Simulation summary

1. Ru(0001)-(2×2) with 0.25 ML of O in hcp sites, surface Ru atom (bonded to 9 Ru, and to C of the adsorbate; 1.1 Å below the adsorbate-free surface's top heavy atom) beside intact adsorbed CF, coverage 0.99 per nm²: PBEsol ΔSCF on r²SCAN+rVV10 geometries (remark: its lab check passed, but had no case like this; at best metastable, as a reacted form is lower) BE(Ru 3d5/2) relative to the Fermi edge with single-line experimental calibration 279.60 eV, Ru 3d5/2 CLS relative to the substrate component -0.39 eV